Calculated properties

compound	space group	case	theory	result	observed
Ca5TeSe4	Immm	-	BLYP	mean atomic volume 28.9 A^3/atom	-
orthorhombic MgHg4STe4	Imm2, no. 44	-	PBEsol	VRH shear modulus G 13.74 GPa; E_VRH 37.28 GPa; isotropic Poisson ratio (VRH) 0.357; longitudinal sound velocity vl (polycrystalline) 2.945 km s⁻¹; aggregate shear-wave velocity VS 1.390 km s⁻¹; elastic-constant Debye temperature TD 146.7 K	-
SiGeO4	Pnc2	-	PET-MAD-S 1.6 (machine-learned potential)	mean atomic volume 8.4 A^3/atom	-
rhombohedral BaIrGa2	R-3m, no. 166	-	PBEsol	ρ × λ (directional average) 11.29 10⁻¹⁶ Ω m²; product of resistivity and electron mean free path in the ab plane 8.620 10⁻¹⁶ Ω m²; product of resistivity and electron mean free path along the c direction 29.64 10⁻¹⁶ Ω m²; isotropic Poisson ratio (VRH) 0.320; longitudinal sound velocity vl (polycrystalline) 3.663 km s⁻¹; aggregate shear-wave velocity VS 1.883 km s⁻¹	-
monoclinic Cs3KAu2AsP	Pm, no. 6	biaxial ε∥ = -2%, (001) plane	PBEsol	calculated lowest direct band-gap energy E_dir 0.786 eV	-
tetragonal Li2GeMoN4	I-4, no. 82	-	PBEsol	lowest zone-center optical phonon frequency (negative if imaginary) 232.8 cm-1	-
orthorhombic cadmium selenide	Cmc2_1, no. 36	-	HSE06	calculated electronic band gap 1.56 eV	CdSe (phase not stated): band gap 1.74 eV (bulk material)
tetragonal Nb2S	P4/nmm, no. 129	+3% [110] uniaxial strain	r2SCAN+D3(BJ)	unit-cell edge length a 3.371 Å; c-axis lattice parameter 9.056 Å; crystal density 7.036 g cm⁻³; mean NN distance 2.541 Å; shortest Nb–X distance (X in the first shell) 2.501 Å; maximum first-shell bond length around niobium 3.371 Å	-
trigonal Zn2Hg4Se5Te	P3m1, no. 156	ε_biax = +3% in the (10-10) plane, all other strains zero	PET-MAD-S 1.6 (machine-learned potential)	lowest zone-center optical phonon frequency (negative if imaginary) 18.42 cm-1	-
orthorhombic Ca2VO3	Immm, no. 71	+1.6% axial strain along [010] at fixed cross-section	vdW-DF-cx	magnetic moment 0.00 μB per atom	-
orthorhombic Rb2Ag2TiSe4	C222, no. 21	at the lattice parameters of K2Ag2TiSe4	DD-r2SCANH+SOC	calculated electronic band gap 2.61 eV	-
monoclinic In3AlNAs3	Cm, no. 8	-	MS-PBEl	density of states N(E) averaged over approximately EF ± 0.2 eV 0.083 states/eV per atom	-
trigonal MgCdMn4Te6	P3m1, no. 156	at the lattice parameters of MgCdZn4Te6	PBEsol+DMFT	largest long-lived d-shell local moment in the paramagnetic state 4.785 μB; maximum equal-time d-shell moment 4.808 μB	-
trigonal AlBP2	P3m1, no. 156	-	HSE06	mean atomic volume 15.8 A^3/atom	-
monoclinic ZnCd2HgS3Se	Pm, no. 6	-	SevenNet-l3i5 (machine-learned potential)	B0 52 GPa	-
tetragonal ZrVAl2	I4/mmm, no. 139	-	PET-MAD-S 1.6 (machine-learned potential)	mean atomic volume 16.8 A^3/atom	-